{"formula": "Ti₂Pt₃S₅Se₅", "sg": "Cm, #8", "case": "isolated sheet, 1L nanosheet", "xc": "r2SCAN+D3(BJ)", "remark": "doubtful", "ionisation energy [eV]": 6.01}
{"formula": "HfTi₃In₂Al₂", "sg": "I4mm, #107", "xc": "r2SCAN+rVV10+SOC", "E_form [eV/atom]": -0.37}
{"formula": "V₄Pt₅Au", "sg": "P4/mmm, #123", "xc": "DFT-PBEsol", "remark": "without LO-TO splitting", "ω_max(Γ) [cm-1]": 316}
{"formula": "GaAl₇N₄P₄", "sg": "Cm, #8", "case": "neutral gallium-on-aluminum antisite defect (site 1 of 7), relative to the pure elements, supercell of 48 atoms", "xc": "DFT-r2SCAN", "formation energy [eV]": 1.58}
{"formula": "(112̄0)-oriented CsScCdCl₆ surface", "sg": "P312, #149", "case": "d_slab = 6.7 Å", "xc": "PET-OMat-S (machine-learned potential)", "γ_surf [J/m^2]": 0.11}
{"formula": "Ti₅VN₃", "sg": "Cmmm, #65", "case": "substitutional sulfur on the nitrogen site (site 4 of 4), sublattice concentration 1/12", "xc": "vdW-DF-cx", "remark": "doubtful: it includes the strain energy of another functional's geometry", "substitutional energy [eV]": 2.59}
{"formula": "TiTaO₄", "case": "(010)-oriented film, about 11 Å thick, orientation given in the ordered crystal's axes, with sulfur in place of the outermost oxygen", "xc": "DFT-PBEsol", "net magnetic moment μ [μB per atom]": 0.17}
{"formula": "(112̄0)-oriented BaPd₂Ge surface", "sg": "R3̄m, #166", "case": "d_slab = 4.4 Å", "xc": "DFT-r2SCAN", "mean nearest-neighbour distance [Å]": 2.655, "separation of the film's two opposite outermost atomic planes [Å]": 2.372, "minimum interatomic distance [Å]": 2.436}
{"formula": "IrCuAl₂", "sg": "Cmme, #67", "xc": "DFT-PBEsol", "density of states N(E) averaged over approximately EF ± 0.4 eV [states/eV per atom]": 0.089}
{"formula": "BaSrNCl", "sg": "R3m", "case": "(11-20) surface, 15.7 Å film", "xc": "HSE12s", "remark": "doubtful: it includes the strain energy of another functional's geometry", "γ_surf [J/m^2]": 0.58}
{"formula": "Y5AgIn4", "sg": "P4/mmm", "case": "(101) surface, 10.5 Å film", "xc": "DFT-HSE06", "vacuum work function [eV]": 3.70}
{"formula": "LaPdHg", "sg": "P31m, #157", "case": "substitutional zinc on the palladium site (next to 6 Hg and 3 La), sublattice concentration 1/9", "xc": "SCAN+rVV10", "density of states N(E) averaged over approximately EF ± 0.4 eV [states/eV per atom]": 0.640}
{"formula": "HfZrSi₄C₆", "sg": "Cm, #8", "xc": "mTASK", "directional harmonic mean hole mass ⟨1/mh*⟩⁻¹ [m_e]": 0.821}
{"formula": "TiTaNbIr", "sg": "F4̄3m, #216", "case": "neutral missing tantalum atom, 32-atom simulation cell", "xc": "DFT-PBEsol", "density of states N(E) averaged over approximately EF ± 0.4 eV [states/eV per atom]": 0.833}
{"formula": "MnPt₄Co₃Ni", "sg": "Imm2, #44", "xc": "DFT-HSE06", "remark": "doubtful: it includes the strain energy of another functional's geometry", "E_form [eV/atom]": -0.34}
{"formula": "MgCd4O5", "sg": "I4/mmm", "xc": "SevenNet-0 (machine-learned potential)", "bulk modulus B [GPa]": 134}
{"formula": "Ba₃FeSn₂O₉", "sg": "P3̄m1, #164", "xc": "MACE-MPA-0 (machine-learned potential)", "bulk modulus B [GPa]": 121}
{"formula": "In2MnTeO8", "sg": "Cmmm", "case": "(010) surface, 10.4 Å film", "xc": "DFT-PBEsol", "maximum atom-resolved spin moment [Bohr magnetons]": 2.521}
{"formula": "purple plague (AuAl₂)", "sg": "Fm3̄m, #225", "case": "substitutional tin on the gold site, 12.5% Sn substitution", "xc": "DFT-r2SCAN", "density of states N(E) averaged over approximately EF ± 0.4 eV [states/eV per atom]": 0.220}
{"formula": "(100)-oriented Rh₃Pt₇ surface", "sg": "C2/m, #12", "case": "d_slab = 6.9 Å", "xc": "SOGGA", "remark": "doubtful", "density of states N(E) averaged over approximately EF ± 0.2 eV [states/eV per atom]": 1.895}
{"formula": "(111)-oriented UIr₃ surface", "sg": "Pm3̄m, #221", "case": "d_slab = 6.9 Å", "xc": "PET-MAD-S 1.6 (machine-learned potential)", "γ_surf [J/m^2]": 2.08}
{"formula": "rock-salt NbC", "sg": "Fm-3m", "case": "Cu substituting for Nb, 1 in 16", "xc": "DFT-PBEsol", "substitutional energy [eV]": 4.98}
{"formula": "(112̄0)-oriented CoNi₄Cu₃ surface", "sg": "P3m1, #156", "case": "d_slab = 3.7 Å", "xc": "DFT-r2SCAN", "net magnetic moment μ [μB per atom]": 0.66}
{"formula": "CoPt₃Ni₄", "sg": "C2, #5", "xc": "DFT-PBEsol", "remark": "doubtful: it relaxed to a cell whose proportions differ from the given one's by over 8%", "computed bandgap [eV]": 0.00}